Compound, Space group, Method, "Energy to lift an f electron into the empty bands, in the Hubbard-I limit [eV]"
LaSmSb, I4/mmm, DFT (PBEsol), 5.7
YbAs2O4Cl, Pnc2, DFT (PBEsol), 8.0
ytterbium oxychloride (YbOCl), Pmmn, DFT (PBEsol), 7.8
NaEuO2, I41/amd, DFT (PBEsol), 7.7
UB3C3, Pm-3n, DFT (PBEsol), 1.6
LiEuCl3, R3c, DFT (PBEsol), 3.2
NpOs2, Fd-3m, DFT (PBEsol), 4.1
zircon-type ytterbium orthophosphate, -, DFT (PBEsol), 8.7